According to PET-OMat, NdB₆ in Pm3̄m (temperature: 1600) has a thermal expansion anisotropy (α_max − α_min along the cell axes) from 300 K to 1600 K in MD with a universal potential of 0.0 ppm/°C. At the PET-OMat level, Sc₂Co₃Ga in P6₃/mmc (temperature: 1600) shows a thermal expansion anisotropy (α_max − α_min along the cell axes) from 300 K to 1600 K in MD with a universal potential of 6.0 ppm/°C. At the PET-MAD level, Re₉Al₈Si₁₀ in I4mm (temperature: 1600) shows a thermal expansion anisotropy (α_max − α_min along the cell axes) from 300 K to 1600 K in MD with a universal potential of 1.2 ppm/°C. According to PET-MAD, Na₂Zr₇N₁₀ in C2/m (temperature: 1600) has a thermal expansion anisotropy (α_max − α_min along the cell axes) from 300 K to 1600 K in MD with a universal potential of 2.9 ppm/°C. At the PET-OMat level, Mg₇Fe₂O₉ in Fm3̄m (temperature: 1600) shows a thermal expansion anisotropy (α_max − α_min along the cell axes) from 300 K to 1600 K in MD with a universal potential of 0.0 ppm/°C.